Computed values

Crystal; Functional; Remark; Enthalpy of reaction at 298 K [eV]
the reaction MoO2I2(g) + 2/3 NH3(g) → Mo(s) + 1/3 N2(g) + O2(g) + 2 HI(g); ωB97M-V with measured sublimation enthalpies; this method missed its lab check; 4.10